PbZnTe2 (space group P3m1) / PBE+D3 / lowest zone-center optical phonon frequency (negative if imaginary): -31.61 cm⁻¹
FeMnBa2O6 (space group P4/mmm), -0.8% strain applied along the [100] axis / PET-OMat-S (machine-learned potential) / mean atomic volume: 13.0 A^3/atom